crystal  symmetry  method  elastic constant C44 [GPa]  Poisson's ratio (Hill average)  longitudinal speed of sound in a polycrystal [km/s]  transverse speed of sound in a polycrystal [km/s]  elastic Debye temperature [K]
Zn3Cd2HgTe6  P3m1  PET-MAD-S 1.6 (machine-learned potential)  15.76  0.312  3.308  1.730  181.9
CsLiZnO2  P3m1  MACE-MPA-0 (machine-learned potential)  24.61  0.266  4.456  2.516  335.2
Zr2InN  R3m  MACE-MPA-0 (machine-learned potential)  64.46  0.299  5.623  3.011  385.5
CdInAsS  R3m  PBEsol  18.82  0.331  4.089  2.053  229.9